Computed values

Compound & Symmetry & Case & Functional & Lowest q = 0 optical phonon frequency ν_opt (minus sign if imaginary) [cm⁻¹] \\
\hline
Ir11Ni & P-6m2 & at 6 GPa & PET-OMAD-S (machine-learned potential) & 29.83 \\
CuAu-ordered Al0.5Ga0.5As & - & - & LDA & 84.17 \\